Hf8C3N4 (space group C2/m, monoclinic), tin dopant on a hafnium site (next to 1 C and 4 N), on 1 of 16 sublattice sites; HSE06; substitutional energy: 5.47 eV
Ba3SrNb2O9 (space group P-3m1, trigonal), lutetium dopant on a barium site (12-fold site), on 1 of 9 sublattice sites; mBEEF; total magnetization of the cell: 0.999 Bohr magnetons; highest spin magnetic moment among all atomic sites: 0.133 Bohr magnetons
HfTi2VN4 (space group P4mm, tetragonal), molybdenum dopant on a titanium site (site 1 of 2), on 1 of 8 sublattice sites; r2SCAN+D3(BJ)-ATM; DOS near E_F (about ±0.4 eV): 0.519 states/eV per atom
(0001)-oriented Pd3Te2 surface (space group R32, rhombohedral), 5.3 Å thick layer; PBEsol; DOS near E_F (about ±0.2 eV): 0.819 states/eV per atom
(11-20)-oriented LaPdCuGa surface (space group R3m, rhombohedral), 8.7 Å thick layer; WC; E_vac − E_F: 3.79 eV
(11-20)-oriented PtPd surface (space group P-6m2, hexagonal), 6.8 Å thick layer; r2SCAN+SOC (remark: doubtful: it includes the strain energy of another functional's geometry); γ_surf: 1.90 J m-2
(0 1 0)-oriented Mn2HfWO8 surface (space group Cmmm, orthorhombic), 3.5 Å thick layer; PBEsol (remark: not the ground state); computed VBM–CBM gap: 1.21 eV
Ni12AlAs3 (space group P4/mmm, tetragonal), cobalt dopant on a nickel site (site 3 of 5), 8.33% Co-doped; PBEsol+DMFT; largest paramagnetic-state d-shell local moment at long times: 0.409 Bohr magnetons; max. d-shell μ_inst: 1.479 Bohr magnetons
La2Ni4AuSb3 (space group P-4m2), neutral La vacancy, 30-atom cell, from the pure elements; PBEsol; ΔE_f: 4.42 eV
(1 1 0)-oriented ordered PdIn0.5Ga0.5 surface (space group P4/mmm, tetragonal), 8.7 Å thick layer; HSE06; E_vac − E_F: 4.53 eV
ordered Al1.5In0.5O3 (space group C2/m, monoclinic); SevenNet-0 (machine-learned potential) (remark: doubtful: the cell and its end members may not have kept one structure); formation energy referenced to the P63/mmc phases of Al2O3 and In2O3: 73.67 meV/atom
ZnCuAl4O8 (space group F-43m); AM05; net magnetic moment μ: 0.07 μB per atom
Cs2AgAuCl4F2 (space group Fmmm, orthorhombic); HSE06 (remark: doubtful: the cell and its end members may not have kept one structure); formation energy referenced to the I4/mmm phases of Cs2AgAuF6 and Cs2AgAuCl6: 9.384 meV/atom
La3Ni3Ge2 (space group Cmcm), (010) surface, 10.3 Å film; r²SCAN; γ_surf: 0.89 J m-2
Ba2InTe4 (space group P2_1/m, monoclinic), neutral tellurium on the indium site, relative to the pure elements, supercell of 28 atoms; r²SCAN (remark: doubtful: the k-mesh, or the interpolation on it, may be too coarse); ΔE_f: 2.28 eV
Y2Co12P7 (space group P-6, hexagonal), lanthanum dopant on an yttrium site (15-fold site), on 1 of 4 sublattice sites; PBEsol; substitutional energy: 1.02 eV